DFT results

Formula  System  Functional  Remark  Result
a-InGaZnO (In:Ga:Zn = 2:1:3)  Zn atom (bonded to 5 O; to 4 O without the defect; 3.70 Å from the defect) at an O vacancy (charge 0; the missing O was bonded to 1 In and 2 Zn; nearest metals In at 1.2 Å, Zn at 2.3 Å, Zn at 2.4 Å, In at 3.0 Å and Zn at 3.1 Å)  HSE06 on r2SCAN geometries  such values missed their lab check; a learned potential made the glass; includes a lasting rearrangement of the glass; the sign means little, as η is near 1  ⁶⁷Zn quadrupole coupling C_Q (eQV_zz/h) -26.6 MHz
amorphous InGaZnO4 of low density (5.53 g/cm³)  Zn atom (bonded to 4 O; 3.84 Å from the defect) at an O vacancy holding two H (charge +2; as one H on metal and a hydroxyl; the missing O was bonded to 1 In and 2 Ga; nearest metals Ga at 1.7 Å, In at 2.2 Å, Ga at 2.5 Å, Zn at 3.0 Å and Ga at 3.5 Å)  HSE06 on r2SCAN geometries  such values missed their lab check; a learned potential made the glass  ⁶⁷Zn quadrupole coupling C_Q (eQV_zz/h) 27.2 MHz
a-InZnO (In:Zn = 1:3)  Zn atom (bonded to 4 O at 1.91 to 2.01 Å), melt-quench model no. 3, without defects  LAK on r2SCAN geometries  such values missed their lab check; a learned potential made the glass  ⁶⁷Zn quadrupole coupling C_Q (eQV_zz/h) 22.1 MHz
a-InGaZnO (In:Ga:Zn = 1:3:6)  Zn atom (bonded to 5 O at 1.98 to 2.35 Å), melt-quench model no. 3, without defects  HSE06 on r2SCAN geometries  such values missed their lab check; a learned potential made the glass  ⁶⁷Zn quadrupole coupling C_Q (eQV_zz/h) 29.5 MHz
a-InGaZnO (In:Ga:Zn = 1:4:1)  Zn atom (bonded to 3 O; to 4 O without the defect; 2.54 Å from the defect) at interstitial H (charge -1; as a hydroxyl; nearest metals Ga at 2.4 Å, Zn at 2.5 Å, Zn at 2.5 Å, Ga at 2.8 Å and In at 3.0 Å)  HSE06 on r2SCAN geometries  such values missed their lab check; a learned potential made the glass; it may ionize in a larger cell; metals trap two of the electrons, and in HSE06 such forms are almost never as stable as charge +1  ⁶⁷Zn quadrupole coupling C_Q (eQV_zz/h) 14.1 MHz
a-InGaZnO (In:Ga:Zn = 1:1:4)  Zn atom (bonded to 4 O; 3.82 Å from the defect) at an O vacancy holding two H (charge 0; as two H on metals; the missing O was bonded to 4 Zn; nearest metals Zn at 1.9 Å, Zn at 2.0 Å, Zn at 2.1 Å, Zn at 2.1 Å and Zn at 3.7 Å)  LAK on r2SCAN geometries  such values missed their lab check; a learned potential made the glass; includes a lasting rearrangement of the glass  ⁶⁷Zn quadrupole coupling C_Q (eQV_zz/h) 26.3 MHz
a-InGaZnO (In:Ga:Zn = 1:1:2)  Zn atom (bonded to 5 O; 3.87 Å from the defect) at interstitial H (charge -1; as a hydroxyl; nearest metals Zn at 2.3 Å, Zn at 2.3 Å, Ga at 2.5 Å, Ga at 2.8 Å and In at 3.0 Å)  DFT (r2SCAN)  such values missed their lab check; a learned potential made the glass; metals trap two of the electrons, and in HSE06 such forms are almost never as stable as charge +1; the sign means little, as η is near 1  ⁶⁷Zn quadrupole coupling C_Q (eQV_zz/h) 17.0 MHz; EFG tensor asymmetry 0.91
amorphous Ga-Zn oxide (Ga:Zn = 1:1)  Zn atom (bonded to 4 O at 1.93 to 2.06 Å), defect-free, quenched sample 1  DFT (r2SCAN)  such values missed their lab check; a learned potential made the glass  ⁶⁷Zn quadrupole coupling C_Q (eQV_zz/h) -15.4 MHz; EFG tensor asymmetry 0.34
a-InGaZnO (In:Ga:Zn = 3:1:2)  Zn atom (bonded to 4 O; 3.95 Å from the defect) at an O vacancy holding one H (charge +1; as H on metal; the missing O was bonded to 1 In, 1 Ga and 2 Zn; nearest metals Zn at 2.0 Å, Zn at 2.0 Å, In at 2.5 Å, Ga at 2.9 Å and Ga at 3.2 Å)  HSE06 on r2SCAN geometries  such values missed their lab check; a learned potential made the glass  ⁶⁷Zn quadrupole coupling C_Q (eQV_zz/h) 27.4 MHz
amorphous Ga-Zn oxide (Ga:Zn = 1:2)  Zn atom (bonded to 4 O; 2.78 Å from the defect) at an O vacancy holding one H (charge -1; as H on metal; the missing O was bonded to 2 Ga and 2 Zn; nearest metals Ga at 1.8 Å, Zn at 2.6 Å, Zn at 2.8 Å, Zn at 3.3 Å and Zn at 3.4 Å)  HSE06 on r2SCAN geometries  such values missed their lab check; a learned potential made the glass; metals trap two of the electrons, and in HSE06 such forms are almost never as stable as charge +1; includes a lasting rearrangement of the glass  ⁶⁷Zn quadrupole coupling C_Q (eQV_zz/h) 29.6 MHz
a-InGaZnO (In:Ga:Zn = 10:1:1)  Zn atom (bonded to 4 O; 2.62 Å from the defect) at interstitial H (charge -1; as a hydroxyl; nearest metals Ga at 2.4 Å, In at 2.4 Å, Zn at 2.6 Å, In at 2.8 Å and In at 3.1 Å)  DFT (r2SCAN)  such values missed their lab check; a learned potential made the glass; metals trap two of the electrons, and in HSE06 such forms are almost never as stable as charge +1; includes a lasting rearrangement of the glass  ⁶⁷Zn quadrupole coupling C_Q (eQV_zz/h) 10.5 MHz; EFG tensor asymmetry 0.35
a-InGaZnO (In:Ga:Zn = 1:3:2)  Zn atom (neighbours O at 1.91, 1.94, 1.96 and 2.32 Å; nearest metal Ga at 2.82 Å; 2.35 Å from the defect) at interstitial H (charge +1; as a hydroxyl; nearest metals Zn at 2.4 Å, Zn at 2.5 Å, Ga at 2.6 Å, Zn at 2.7 Å and In at 2.7 Å)  LAK on r2SCAN geometries  such values missed their lab check; a learned potential made the glass  ⁶⁷Zn quadrupole coupling C_Q (eQV_zz/h) 31.8 MHz; EFG tensor asymmetry 0.42
a-InGaZnO (In:Ga:Zn = 5:1:6)  Zn atom (bonded to 4 O; 2.29 Å from the defect) at interstitial H (charge -1; as a hydroxyl; nearest metals Zn at 2.3 Å, Zn at 2.4 Å, Zn at 2.8 Å, Zn at 2.8 Å and In at 2.8 Å)  LAK on r2SCAN geometries  such values missed their lab check; a learned potential made the glass; it may ionize in a larger cell; metals trap two of the electrons, and in HSE06 such forms are almost never as stable as charge +1; includes a lasting rearrangement of the glass  ⁶⁷Zn quadrupole coupling C_Q (eQV_zz/h) 31.7 MHz
a-InGaZnO (In:Ga:Zn = 2:1:2)  Zn atom (bonded to 4 O; 3.97 Å from the defect) at interstitial H (charge -1; as H on metal; nearest metals Zn at 1.6 Å, Zn at 1.7 Å, Ga at 2.8 Å, Zn at 3.3 Å and Ga at 3.3 Å)  LAK on r2SCAN geometries  such values missed their lab check; a learned potential made the glass; usually not the lowest form at this charge  ⁶⁷Zn quadrupole coupling C_Q (eQV_zz/h) -19.9 MHz
a-InGaZnO (In:Ga:Zn = 2:2:1)  Zn atom (bonded to 5 O; 3.62 Å from the defect) at interstitial H (charge +1; as a hydroxyl; nearest metals Ga at 2.5 Å, Zn at 2.6 Å, In at 2.8 Å, In at 2.8 Å and In at 3.0 Å)  LAK on r2SCAN geometries  such values missed their lab check; a learned potential made the glass  ⁶⁷Zn quadrupole coupling C_Q (eQV_zz/h) 18.2 MHz
a-InZnO (In:Zn = 1:1)  Zn atom (bonded to 4 O at 1.89 to 2.05 Å), melt-quench model no. 4, without defects  LAK on r2SCAN geometries  such values missed their lab check; a learned potential made the glass  ⁶⁷Zn quadrupole coupling C_Q (eQV_zz/h) 27.5 MHz
a-InGaZnO (In:Ga:Zn = 2:1:1)  Zn atom (neighbours O at 1.89, 1.91 and 2.06 Å; H at 1.66 Å; nearest metal In at 2.88 Å; 1.66 Å from the defect) at an O vacancy holding one H (charge -1; as H on metal; the missing O was bonded to 3 In and 1 Zn; nearest metals Ga at 1.6 Å, In at 1.7 Å, In at 2.4 Å, Zn at 3.0 Å and In at 3.6 Å)  HSE06 on r2SCAN geometries  such values missed their lab check; a learned potential made the glass; metals trap two of the electrons, and in HSE06 such forms are almost never as stable as charge +1  ⁶⁷Zn quadrupole coupling C_Q (eQV_zz/h) -25.7 MHz; EFG tensor asymmetry 0.69
amorphous In-Zn oxide (In:Zn = 2:1)  Zn atom (bonded to 4 O; 3.35 Å from the defect) at an O vacancy holding one H (charge +1; as H on metal; the missing O was bonded to 3 In and 1 Zn; nearest metals Zn at 2.2 Å, In at 2.2 Å, In at 2.3 Å, In at 2.3 Å and Zn at 3.4 Å)  LAK on r2SCAN geometries  such values missed their lab check; a learned potential made the glass  ⁶⁷Zn quadrupole coupling C_Q (eQV_zz/h) 27.3 MHz
amorphous In-Ga-Zn oxide (In:Ga:Zn = 3:1:1)  Zn atom (bonded to 5 O; 3.90 Å from the defect) at an O vacancy holding one H (charge -1; as H on metal; the missing O was bonded to 3 In; nearest metals In at 1.8 Å, In at 2.0 Å, In at 2.5 Å, Zn at 2.6 Å and In at 3.6 Å)  LAK on r2SCAN geometries  such values missed their lab check; a learned potential made the glass; metals trap two of the electrons, and in HSE06 such forms are almost never as stable as charge +1  ⁶⁷Zn quadrupole coupling C_Q (eQV_zz/h) 28.3 MHz
amorphous Ga-Zn oxide (Ga:Zn = 1:5)  Zn atom (bonded to 4 O; 3.81 Å from the defect) at an O vacancy holding one H (charge +1; as H on metal; the missing O was bonded to 4 Zn; nearest metals Zn at 1.8 Å, Zn at 1.9 Å, Zn at 1.9 Å, Zn at 2.7 Å and Ga at 3.8 Å)  DFT (r2SCAN)  such values missed their lab check; a learned potential made the glass  ⁶⁷Zn quadrupole coupling C_Q (eQV_zz/h) -33.2 MHz; EFG tensor asymmetry 0.89